{"compound": "CaSi on AlP(001)", "method": "DFT (r2SCAN)", "interface energy [J/m²]": 0.0685}
{"compound": "GaSb (001) covered by Gd", "method": "DFT (r2SCAN)", "interface energy [J/m²]": -2.78}